Simulation summary

formula	space group	case	functional	result
cubic SrCa₇O₈	Fm3̄m	-	r2SCAN+rVV10	self-trapped hole (STH) binding energy 0.33 eV; depth of the hole polaron level 1.05 eV
Ta2CS	P63/mmc	(0001) surface, another cut	r2SCAN+rVV10	surface energy γ 1.25 J/m2